Simulation summary

ordered MoS1.5Se0.5 (P3m1), V(S)^0 (site 2 of 3), relative to the pure elements, supercell of 24 atoms; GGA-PBEsol (remark: doubtful: it includes the strain energy of another functional's geometry); defect formation enthalpy ΔH_f: 3.20 eV